With r2SCAN+rVV10, we obtain for Bi3Te2Cl10 [P-1] a nearest neighbours (Bi–Cl) of 2.48 Å and a nearest neighbours (Te–Te) of 2.69 Å. Calculations on HgZnSe₂ [Pnma, #62] with r2SCAN+rVV10 yield a hole mass (along b) of 0.14 m_e, a hole mass (along a) of 1.3 m_e and a hole mass (along c) of 2.4 m_e. Calculations on CsBiHg₂Br₈ [P-1, #2] with r2SCAN+rVV10 yield a mean Bader charge (Cs) of 0.87 e, a mean Bader charge (Bi) of 1.52 e, a mean Bader charge (Hg) of 0.73 e and a mean Bader charge (Br) of -0.48 e. With r2SCAN+U, we obtain for RbMnCmWO₆ [P2₁, #4] a nearest neighbours (W–O) of 1.79 Å, a nearest neighbours (Mn–O) of 2.06 Å, a nearest neighbours (Cm–O) of 2.33 Å and a nearest neighbours (Rb–O) of 2.77 Å. Calculations on Rb₂GdYSe₄ [P-3m1, #164] with r2SCAN+rVV10 yield a volume of 30 Å³/atom. Calculations on Mn(SO₂)₂(AsF₆)₂ [Fdd2, #43] with r2SCAN+U yield a net moment of 0.0 μB/atom. Calculations on ThCuPO [P4/nmm, #129] with r2SCAN meta-GGA yield a plasma frequency of 0.77 eV, a rms Fermi velocity of 3.12 ×10⁵ m/s, a resistivity times mean free path of 285 ×10⁻¹⁶ Ω m², a lowest plasma frequency of 0.39 eV, a highest plasma frequency of 0.90 eV and a resistivity times mean free path along best axis of 219 ×10⁻¹⁶ Ω m². With r2SCAN meta-GGA, we obtain for BaPdAuSn₂ [P4/nmm, #129] an interband ε2 (3 eV) of 8.3 and an interband ε2 (5 eV) of 5.7. With r2SCAN meta-GGA, we obtain for ZrSnO₄ [Cmmm, #65] a mean Bader charge (Zr) of 2.72 e, a mean Bader charge (Sn) of 2.61 e and a mean Bader charge (O) of -1.33 e. With r2SCAN shifted to the HSE06 gap, we obtain for K₃NaBe₂H₈ [P-3m1, #164] a refractive index at 589 nm (across c) of 1.65 and a refractive index at 589 nm (along c) of 1.64. With r2SCAN meta-GGA, we obtain for LaMgCd₂ [Fm-3m, #225] a plasma frequency of 4.82 eV, a rms Fermi velocity of 7.65 ×10⁵ m/s and a resistivity times mean free path of 16.3 ×10⁻¹⁶ Ω m². Calculations on KMg(SO₄)₂ [P-1, #2] with r2SCAN meta-GGA yield an electron density of states mass of 2.2 m_e, an effective density of conduction states at 300 K of 8e+19 per cm³, a hole mass of 3.2 m_e, a hole density of states mass of 6.8 m_e, an effective density of valence states at 300 K of 4.4e+20 per cm³ and a distance to the next valence band of its spin of 0.02 eV.